DFT results

harmonic transition-state theory on r2SCAN+rVV10//rev-vdW-DF2 gives the reaction Ru(CH2CHCHCH2)(PhEt)* → Ru(CH2CHCHCH)(PhEt)* + H* on Ru(0001) precovered with 7.5 O per nm² (1.59 nm² cell, PhEt: ethylbenzene) (remark: the same calculation in rev-vdW-DF2 missed its lab check on clean surfaces' barriers; the barrier may be far too high, as the path may not begin at the reactant's lowest pose; may be too fast, as any rise to the separated fragments isn't counted) a log10 of the reaction probability per collision from the gas (300 °C, if the layer doesn't block it) of 0.0. harmonic transition-state theory on r2SCAN+rVV10//rev-vdW-DF2 predicts that SiH$_2$I$_2$* dissociation to SiH$_2$I* and I* on the Ni/Si-terminated NiSi(111) surface at a preadsorbed CO coverage of 8.6 nm⁻² (1.16 nm² of surface per periodic cell) (remark: the same calculation in rev-vdW-DF2 missed its lab check on clean surfaces' barriers; the layer rearranges into a higher form than its reference, and a lower one may exist) has a log10 of the reaction probability per collision from the gas (300 °C, if the layer doesn't block it) of -22.3.